Q: What does r2SCAN+rVV10 give for the (111) surface of Cd7Sb2Te4 [C2/c] (remark: may be polar)?
A: The E_surf is 0.44 J/m2.

Task: estimate the r2SCAN+rVV10 result for a (110)-oriented surface of AlAuTe2 [I-42d].
Answer: E_surf 0.32 J/m2

Q: What does r²SCAN give for GeMgPbS4 [I-4]?
A: The theoretical density is 4.28 g/cm³ and the crystal binding energy relative to isolated atoms is 3.70 eV atom⁻¹.

Q: What does r2SCAN+rVV10 give for CsKSe2 [Pmc21]?
A: The net magnetization is 0.00 μB per atom.

Task: estimate the r²SCAN result for a (10-17)-oriented surface of HfN5Ti4 [R-3m].
Answer: E_surf 1.76 J/m2

Task: estimate the the study of doping limits (r2SCAN, against HSE06's band edges) result for Na3BiO4 [P2/c].
Answer: Fermi-level limit for hole doping, measured upward from the top of the valence band 1.14 eV and n-type Fermi-level pinning position below the conduction band edge -1.28 eV

Task: estimate the r2SCAN+rVV10 result for In2Ir5K3Sn8 [P-3m1] (NSP calculation).
Answer: theoretical density 7.34 g/cm³, crystal binding energy relative to isolated atoms 4.34 eV atom⁻¹ and electronic density of states at the Fermi level N(E_F) 0.541 per eV per atom

Q: What does r²SCAN give for Li5MgNaTe4 [P2_1/m]?
A: The splitting between the spin-up and spin-down conduction band minima is 0.00 eV, the CB to CB+1 separation ΔE at the CBM k-point is 0.00 eV, the smallest energy separation to the next band among states near the valence band maximum is 0.00 eV, the hole effective mass in the lightest direction is 0.53 mₑ, the effective hole mass m_h* along the direction of largest mass is 5.76 mₑ and the depth of the highest opposite-spin valence state below the valence band maximum is 0.00 eV.

Q: What does r²SCAN give for a (010)-oriented surface of Ge3MnMoNbZr3 [P2_12_12_1]?
A: The work function φ is 3.71 eV.

Task: estimate the r2SCANh result for Ag47S24Tl [Amm2].
Answer: theoretical density 6.75 g/cm³ and energy relative to competing phases 12 meV atom⁻¹

Task: estimate the HSE result for Lu3TaV7SiO24 [P1].
Answer: calculated electronic band gap 2.37 eV

Q: What does r²SCAN give for Ir3PtSn4 [P2_1/c]?
A: The atomic volume is 19.6 Å^3/atom.

Task: estimate the r²SCAN result for Al2CoRu [Fm-3m].
Answer: average energy of a set of vacancies 2.12 eV

Q: What does r²SCAN give for Pd2Si2Th [I4/mmm]?
A: The net magnetization is 0.00 μB per atom.

Q: What does HSE give for Ge2O6Ti [P321]?
A: The atomic volume is 9.4 Å^3/atom.

Task: estimate the r²SCAN result for GaO18Ti36 [P3m1] (remark: the magnetic order is undecided).
Answer: net magnetization 0.00 μB per atom

Q: What does HSE give for V2TeO7 [P212121]?
A: The calculated electronic band gap is 3.61 eV.

Q: What does r2SCAN+rVV10 give for BaCaF10Y2 [Cmc2_1]?
A: The net magnetization is 0.00 μB per atom.

Q: What does r²SCAN give for BFeSi [C2/m]?
A: The highest magnetic moment on any atom is 1.08 μ_B, the J_s is 0.00 T, the spin polarization ratio at the Fermi energy (absolute value) is 0.00 % and the energy of the lowest non-ferromagnetic order relative to the ferromagnetic state is -43 meV per magnetic atom.

Q: What does HSE give for SrBe2As2 [P-3m1]?
A: The calculated electronic band gap is 1.14 eV.

Q: What does r²SCAN give for Ge6Mn6Sc [P6/mmm]?
A: The net magnetization is 0.00 μB per atom.

Task: estimate the r²SCAN result for As15Ba7CsGeNi9Ru3Zn4 [Pmm2].
Answer: theoretical density 6.54 g/cm³, energy relative to competing phases 51 meV atom⁻¹, crystal binding energy relative to isolated atoms 3.91 eV atom⁻¹ and electronic density of states at the Fermi level N(E_F) 0.52 per eV per atom

Q: What does r²SCAN give for NaS3Th2 [P6_3/mmc]?
A: The E_form is -1.85 eV atom⁻¹.

Q: What does r²SCAN give for O6SnTe2 [Pa-3]?
A: The theoretical density is 5.06 g/cm³, the energy relative to competing phases is 23 meV atom⁻¹ and the crystal binding energy relative to isolated atoms is 4.08 eV atom⁻¹.

Q: What does band alignment (HSE06, as a correction to r2SCAN) give for the (100) surface of Tl2Nb4O11 [P21/m] (against: water)?
A: The energy difference E_C − E(H⁺/H₂) at pH 7 (HSE06, vacuum scale) is 1.15 eV, the VBM offset below the O₂/H₂O redox level at pH 7 (HSE06) is 0.96 eV and the lesser of the available HER and OER overpotentials in neutral water at the HSE06 level is 0.96 eV.

Task: estimate the r2SCANh result for W4PoTe11O48 [P-1].
Answer: E_form -1.21 eV atom⁻¹

Q: What does r²SCAN give for BaMgO2 [R-3m]?
A: The E_form is -2.50 eV atom⁻¹.

Q: What does r²SCAN give for Al2O12PbSb2Sr3 [P-4m2]?
A: The E_form is -2.55 eV atom⁻¹.

Q: What does r²SCAN give for Co3FePt2 [P2/c]?
A: The atomic volume is 12.7 Å^3/atom.

Q: What does HSE give for anatase HfO2 [I41/amd]?
A: The net magnetization is 0.00 μB per atom.

Task: estimate the r²SCAN result for Co3Ir2 [C2/m].
Answer: net magnetization 1.41 μB per atom

Q: What does r²SCAN give for La17Se24 [P1]?
A: The E_form is -2.32 eV atom⁻¹.